Computed values

| compound | space group | system | functional | result |
|---|---|---|---|---|
| Al2Ga3InP6 | P3m1, trigonal | - | r2SCAN | minimum optical phonon frequency ω_min at the Γ point (imaginary modes negative) 45.75 1/cm; mean clamped-ion dielectric constant 8.603; n_avg (long-wavelength limit, mean over directions) 2.933 |
| BiInCl6 | P312, trigonal | - | vdW-DF-cx | hole effective mass m_h* harmonically averaged over directions 2.634 m0; Voigt–Reuss–Hill shear modulus 4.82 GPa; modulus of elasticity (Hill average) 12.56 GPa; elastic modulus C11 27.12 GPa; elastic modulus C12 14.62 GPa |
| Rb2LaBiSe4 | P2/m | - | PET-MAD-S 1.6 (machine-learned potential) | ΔH_f -1.50 eV per atom |
| MgO | Fm-3m | +1.5% uniaxial strain along [111] | optPBE-vdW | energy difference ΔE with respect to the unstrained lattice 2.099 meV per atom; σ (uniaxial, tension positive) 4.993 GPa |
| La4S2TeSeH4 | C2/m, monoclinic | +0.75% biaxial strain in the (010) plane | PBEsol | theoretical band gap E_g 1.72 eV |
| Al3CoTa2 | R-3m, rhombohedral | at 10 GPa | r2SCAN | c-axis resistivity–mean free path product 12.07 10⁻¹⁶ Ω m² |
| CaO | P63/mmc, hexagonal | - | PET-OMat-S (machine-learned potential) | minimum optical phonon frequency ω_min at the Γ point (imaginary modes negative) 172.5 1/cm |
| ZnCuIrSr | R3m, rhombohedral | - | PET-MAD-S 1.6 (machine-learned potential) | Voigt–Reuss–Hill shear modulus 31.12 GPa; modulus of elasticity (Hill average) 81.66 GPa; elastic modulus C11 174.6 GPa; elastic modulus C12 81.72 GPa; elastic modulus C13 19.26 GPa; elastic modulus C33 105.8 GPa |